According to optB88-vdW//rev-vdW-DF2, the surface reaction CH2CH* + O* ⟶ CH2C* + OH* on the Rh(211) slab (remark: not checked against measurements) has an energy of reaction with all species adsorbed separately of -0.40 eV.
At the r2SCAN+rVV10 level, wurtzite-type Al0.75Sc0.25N with boron substituted on 8.33% of the cation sites ((0001) film at -3% biaxial strain, one quasi-random Al32Sc12B4N48 cell, uniform polarization reversal through the layered hexagonal structure) shows a V‡ per cation site of 20.00 Å³, a c/a ratio at the transition state of 1.536 and a calculated Eg (at the transition state) of 2.63 eV.